Calculated properties

* vacancy-compensated Sr-doped HfO2 in the antipolar Pbca structure, 6.25% Sr on cation sites, 3.12% V_O on O sites, clamped to the polar phase's (001) plane at -2% biaxial strain, in its own lowest orientation, one quasi-random Hf30Sr2O62 cell: r2SCAN meta-GGA (remark: not checked against measurements) energy referenced to the polar Pca21 film -56.2 meV per formula unit
* vacancy-compensated Er-doped Hf0.5Zr0.5O2 in the antipolar Pbca structure, 6.25% Er on cation sites, 1.56% V_O on O sites, clamped to the polar phase's (001) plane at +2% biaxial strain, in its own lowest orientation, one quasi-random Hf15Zr15Er2O63 cell: DFT (PBEsol) (remark: not checked against measurements) energy referenced to the polar Pca21 film -20.0 meV per formula unit
* tetragonal (P42/nmc) HfO2 with Er on 6.25% of the cation sites and compensating vacancies on 1.56% of the O sites, clamped to the polar phase's (111) plane at -2% biaxial strain, in its own lowest orientation, one quasi-random Hf30Er2O63 cell: r2SCAN meta-GGA (remark: the same calculation in r2SCAN+rVV10 missed its lab check; the tetragonal cell is distorted, and is tetragonal only on average) energy referenced to the polar Pca21 film 19.0 meV per formula unit
* antipolar o-Hf0.5Zr0.5O2 (Pbca), clamped to the polar phase's (011) plane at +2% biaxial strain, in its own lowest orientation, one quasi-random Hf16Zr16O64 cell: HSE06 on r2SCAN+rVV10 geometries (remark: not checked against measurements) energy referenced to the polar Pca21 film 4.1 meV per formula unit
* La,Nb-codoped polar orthorhombic HfO2 (Pca2₁) with 6.25% La and 6.25% Nb on the cation sites, clamped to the polar phase's (001) plane at -2% biaxial strain, in its own lowest orientation, one quasi-random Hf28La2Nb2O64 cell: r2SCAN meta-GGA (remark: not checked against measurements) energy referenced to the polar Pca21 film -20.6 meV per formula unit
* P21/c monoclinic phase of ZrO2 with N dopants at 3.12% of anion sites and charge-neutralizing O vacancies at 1.56% of sites, clamped to the polar phase's (111) plane at +2% biaxial strain, in its own lowest orientation, Zr32O61N2 cell: DFT-LDA (remark: not checked against measurements) energy referenced to the polar Pca21 film -12.7 meV per formula unit
* vacancy-compensated Ba-doped Hf0.5Zr0.5O2 (monoclinic, P21/c) with 3.12% Ba on cation sites and 1.56% vacancies on O sites, clamped to the polar phase's (001) plane at -1% biaxial strain, in its own lowest orientation, one quasi-random Zr16Hf15BaO63 cell: r2SCAN+rVV10 (remark: not checked against measurements) energy referenced to the polar Pca21 film -16.6 meV per formula unit
* vacancy-compensated La-doped HfO2 in the antipolar Pbca structure, 6.25% La on cation sites, 1.56% V_O on O sites, clamped to the polar phase's (111) plane at -2% biaxial strain, in its own lowest orientation, one quasi-random Hf30La2O63 cell: DFT-LDA (remark: not checked against measurements) energy referenced to the polar Pca21 film -7.8 meV per formula unit
* vacancy-compensated Y-doped HfO2 in the antipolar Pbca structure, 6.25% Y on cation sites, 1.56% V_O on O sites, clamped to the polar phase's (001) plane at -2% biaxial strain, in its own lowest orientation, one quasi-random Hf30Y2O63 cell: HSE06 on r2SCAN+rVV10 geometries (remark: not checked against measurements) energy referenced to the polar Pca21 film -46.3 meV per formula unit
* gadolinium-doped HfO2 in the polar Pca2_1 phase, Gd on 6.25% of cation sites with compensating V_O on 1.56% of O sites, clamped to the polar phase's (111) plane at 0% biaxial strain, in its own lowest orientation, one quasi-random Hf30Gd2O63 cell: r2SCAN+rVV10 (remark: not checked against measurements) energy referenced to the polar Pca21 film 0.0 meV per formula unit